Computed values

[optB86b-vdW on r2SCAN geometries] Si2Ta [P6_222, hexagonal], migration of the gallium interstitial (remark: not checked against measurements): Em along [001] = 0.62 eV, 3D migration barrier = 0.66 eV, solution energy at the highest saddle point, relative to bulk Ga = 4.89 eV, relative energy of the true interstitial configuration, referenced to the most stable configuration with the atom on a host site = 0.17 eV, interstitial migration energy Em along a path that never takes a substitutional site = 1.48 eV